monoclinic ZrO2 in P21/c, Al on Zr's site next to Al on Zr's site, charge 0, atom: Zr with 6 O at 2.00 to 2.26 Å, 3.6 Å from the defect | r²SCAN | ground-state q_Bader(Zr) 2.62 e | change in Zr Bader charge relative to the perfect crystal -0.04 e